DFT results

| formula | symmetry | experiment | functional | result |
|---|---|---|---|---|
| Au1 O5 Te1 Tl3 | #2 | - | DFT (r2SCAN) | volume per atom 17.8 Å^3/atom |
| Cd1 Na2 S4 Sn1 | #82 | - | DFT (r2SCAN) | volume per atom 26.7 Å^3/atom |
| LiLuS2 | R-3m | - | a fit to the RPA's screening (on r2SCAN's bands) | screening wave vector 1.29 Å⁻¹ |
| Tl2ScInSe4 | I-42m | - | r2SCAN+rVV10 | ρ_calc 6.63 g/cm3; decomposition energy (negative if stable) 89 meV atom⁻¹; E_coh per atom 3.77 eV per atom |
| vacancy-ordered double perovskite potassium hexabromostannate | #225 | K2SnBr6 (phase not stated): density 3.783 g/cm³ | r2SCAN+rVV10 | ρ_calc 3.89 g/cm3; decomposition energy (negative if stable) 16 meV atom⁻¹; E_coh per atom 2.92 eV per atom |
| CeNiAs2 | P4/nmm | - | DFT (r2SCAN) | volume per atom 19.3 Å^3/atom |
| TaCoP | Pnma | - | DFT (r2SCAN) | ρ_calc 11.97 g/cm3; E_coh per atom 6.16 eV per atom; total DOS at the Fermi energy 0.43 per eV per atom |
| Ag1 Cl6 V1 | #15 | - | r2SCAN+rVV10 | ρ_calc 3.19 g/cm3; decomposition energy (negative if stable) 19 meV atom⁻¹; E_coh per atom 3.11 eV per atom |